Simulation summary

crystal & symmetry & system & theory & remark & result \\
\hline
diamond cubic elemental silicon & - & substitutional Bi paired with Ni at an interstitial site, net spin 0 μB at charge +1 and 1 μB at charge 0 & DD-r2SCAN & the pair isn't bound at some charges; such values missed their lab check & vertical emission energy if radiative (electron capture at charge +1) 0.14 eV; vertical photoionization energy (electron release from charge 0) 0.19 eV; vertical emission energy if radiative (hole capture at charge 0) 0.96 eV; vertical photoionization energy (hole release from charge +1) 1.01 eV \\
monoclinic hafnium dioxide & - & substitutional C on the O site paired with substitutional Sn on the Hf site, on the O site with 4 Hf neighbours at a mean 2.20 Å, net spin 2 μB at charge 0 and 1 μB at charge -1, in a metastable form at charge 0 & DD-r2SCAN & one charge is never the lowest (negative U); such values missed their lab check & vertical emission energy if radiative (electron capture at charge 0) 2.41 eV; vertical photoionization energy (electron release from charge -1) 4.48 eV \\
baddeleyite (zirconium oxide) & - & substitutional C on the O site, on the O site with 3 Zr neighbours at a mean 2.09 Å, net spin 1 μB at charge +3 and 2 μB at charge +2 & HISS & it has rearranged away from the named sites; one charge is never the lowest (negative U); the spin is unsure; the host also self-traps holes; such values missed their lab check & vertical emission energy if radiative (hole capture at charge +2) 1.33 eV \\
anatase titanium(IV) oxide & #141 & substitutional Sc on the Ti site, net spin 1 μB at charge 0 and 0 μB at charge -1 & DD-r2SCAN & the same atoms are lower as another defect; such values missed their lab check & vertical emission energy if radiative (electron capture at charge 0) 1.48 eV \\
carbon & #227 & substitutional S, net spin 0 μB at charge 0 and 1 μB at charge -1 & DD-r2SCAN & a lower electronic state was found; such values missed their lab check & vertical emission energy if radiative (electron capture at charge 0) 0.07 eV; vertical photoionization energy (electron release from charge -1) 0.53 eV; vertical emission energy if radiative (hole capture at charge -1) 5.05 eV; vertical photoionization energy (hole release from charge 0) 5.51 eV \\
β-gallia & #12 & substitutional Zr on the Ga site paired with a vacant O site, on the Ga site with 6 O neighbours at a mean 2.00 Å and the O site with 4 Ga neighbours at a mean 2.01 Å, net spin 1 μB at charge +2 and 0 μB at charge +1, in a metastable form at charge +2 and +1 & r²SCAN & one charge is never the lowest (negative U); the pair isn't bound at some charges; the host also self-traps holes; such energies were too low in their lab check & vertical emission energy if radiative (hole capture at charge +1) 0.36 eV; vertical photoionization energy (hole release from charge +2) 2.56 eV \\
hexagonal gallium mononitride & - & substitutional Cd on the Ga site paired with substitutional Zn on the Ga site, net spin 2 μB at charge 0 and 1 μB at charge -1 & DD-r2SCAN & such values missed their lab check & vertical emission energy if radiative (electron capture at charge 0) 2.63 eV; vertical photoionization energy (hole release from charge 0) 1.07 eV \\
boron nitride & #216 & native B interstitial, net spin 1 μB at charge 0 and 0 μB at charge -1 & r²SCAN & such energies were too low in their lab check & vertical emission energy if radiative (electron capture at charge 0) 0.56 eV; vertical photoionization energy (electron release from charge -1) 1.54 eV; vertical emission energy if radiative (hole capture at charge -1) 3.46 eV; vertical photoionization energy (hole release from charge 0) 4.44 eV \\
alpha-aluminium oxide & - & N at an interstitial site, net spin 1 μB at charge 0 and 0 μB at charge -1, in a metastable form at charge -1 & r²SCAN & such energies were too low in their lab check & vertical emission energy if radiative (electron capture at charge 0) 2.40 eV; vertical photoionization energy (electron release from charge -1) 5.48 eV; vertical emission energy if radiative (hole capture at charge -1) 1.67 eV; vertical photoionization energy (hole release from charge 0) 4.75 eV \\
wurtzite aluminium nitride & - & substitutional Zn on the Al site paired with H at an interstitial site, net spin 1 μB at charge +1 and 0 μB at charge 0 & r²SCAN & one charge would lose its carrier to a band; such energies were too low in their lab check & vertical emission energy if radiative (electron capture at charge +1) 4.67 eV; vertical photoionization energy (hole release from charge +1) 0.24 eV \\
A-lanthanum(III) oxide & - & substitutional Ti on the La site, net spin 1 μB at charge +2 and 0 μB at charge +1 & HSE & such energies were too low in their lab check & vertical emission energy if radiative (electron capture at charge +2) 3.51 eV \\
ordered Hf$_{0.5}$Zr$_{0.5}$O$_2$ & #7 & N at an interstitial site, net spin 1 μB at charge -2 and 0 μB at charge -3 & DD-r2SCAN & one charge is never the lowest (negative U); the same atoms are lower as another defect; such values missed their lab check & vertical emission energy if radiative (electron capture at charge -2) 1.45 eV; vertical photoionization energy (electron release from charge -3) 4.67 eV \\
zinc-blende GaP & F-43m & Os on Ga's site, net spin 0 μB at charge +1 and 1 μB at charge 0 & r²SCAN & such energies were too low in their lab check & vertical emission energy if radiative (electron capture at charge +1) 0.90 eV; vertical photoionization energy (electron release from charge 0) 1.24 eV; vertical emission energy if radiative (hole capture at charge 0) 0.61 eV; vertical photoionization energy (hole release from charge +1) 0.95 eV \\
argutite (germanium oxide) & - & substitutional Cd on the Ge site, net spin 1 μB at charge -1 and 0 μB at charge -2 & DD-r2SCAN & such values missed their lab check & vertical emission energy if radiative (electron capture at charge -1) 2.30 eV; vertical photoionization energy (electron release from charge -2) 3.87 eV; vertical emission energy if radiative (hole capture at charge -2) 1.13 eV; vertical photoionization energy (hole release from charge -1) 2.70 eV \\